With DFT-PBE, we obtain for HfZrTi4N6 in Pm a mean density of states in a window of roughly ±0.4 eV centred on E_F of 0.402 states/eV per atom.
With rSCAN, we obtain for SnGe7 in Amm2 a mean density of states in a window of roughly ±0.4 eV centred on E_F of 0.039 states/eV per atom.
Calculations on a sheet of NbMoS4 (under -1% of biaxial strain in its plane) with rSCAN (remark: doubtful) yield a mean density of states in a window of roughly ±0.4 eV centred on E_F of 0.445 states/eV per atom.
Calculations on Hf3TaSe8 in C2/m, #12 with DFT (LDA) yield a mean density of states in a window of roughly ±0.4 eV centred on E_F of 0.278 states/eV per atom.
Calculations on TaCrAlC in P-3m1, #164 with MS2 (remark: doubtful: the average over energy may be far from the value at the Fermi level itself, and can even change the other way) yield a mean density of states in a window of roughly ±0.4 eV centred on E_F of 0.465 states/eV per atom.
Calculations on AlCu in P-1, #2 with DFT-PBEsol yield a mean density of states in a window of roughly ±0.4 eV centred on E_F of 0.210 states/eV per atom.
With DFT-r2SCAN, we obtain for alpha-Fe a mean density of states in a window of roughly ±0.4 eV centred on E_F of 0.709 states/eV per atom, a degree of spin polarisation around E_F of -55.54 % and a maximum site-projected spin moment of 2.756 Bohr magnetons. Experimentally, it has an ordered moment of 2.2 μB (bcc, for Fe, 0 K, neutron diffraction).
Calculations on Ca3LaSi8 in P-4m2 with rSCAN yield a mean density of states in a window of roughly ±0.4 eV centred on E_F of 0.271 states/eV per atom.
Calculations on a neutral H interstitial in Hf2Si in I4/mcm, #140 (periodic cell with 24 atoms) with RPBE yield a mean density of states in a window of roughly ±0.4 eV centred on E_F of 0.390 states/eV per atom.
Calculations on ScTiAl2O6 in R3, #146 with DFT-PBEsol (remark: doubtful) yield a mean density of states in a window of roughly ±0.4 eV centred on E_F of 0.349 states/eV per atom and a degree of spin polarisation around E_F of 96.38 %.
With rev-vdW-DF2, we obtain for Se substituting for S in a sheet of TaS2 (1 out of 24) a mean density of states in a window of roughly ±0.4 eV centred on E_F of 0.456 states/eV per atom.
With DFT-r2SCAN, we obtain for B20 NiSi a mean density of states in a window of roughly ±0.4 eV centred on E_F of 0.326 states/eV per atom.
With DFT-PBE, we obtain for Bi2TiAlO6 in I4mm a mean density of states in a window of roughly ±0.4 eV centred on E_F of 0.244 states/eV per atom, a degree of spin polarisation around E_F of 36.07 % and a maximum site-projected spin moment of 0.385 Bohr magnetons.
With DFT-PBEsol, we obtain for Al substituting for Ge (next to 2 Ge, 2 Pd and 4 Pt) in Pt3PdGe2Si2 in Pm, #6 (Al doping level: 12.5%) a mean density of states in a window of roughly ±0.4 eV centred on E_F of 0.263 states/eV per atom.
With vdW-DF2, we obtain for neutral antisite Ti on the Nb sublattice in TiNbC2 in P4/mmm, #123 (periodic cell with 32 atoms) a mean density of states in a window of roughly ±0.4 eV centred on E_F of 0.307 states/eV per atom.
Calculations on Te substituting for I in a sheet of Pd5AlI2 (1 out of 8) with DFT-PBEsol (remark: doubtful) yield a mean density of states in a window of roughly ±0.4 eV centred on E_F of 0.440 states/eV per atom.